DFT results

Formula & Space group & System & Theory & Valence band maximum below the vacuum level [eV] \\
\hline
Ag2HgSiSe4 & No. 121 & (103) face, terminated by Ag over Se, from the bulk band edges & HSE06 & 5.90 \\
dolomite-type MgSn(BO3)2 & - & (0001) face, terminated by half a layer of Mg over BO3, from the bulk band edges & r2SCAN & 6.02 \\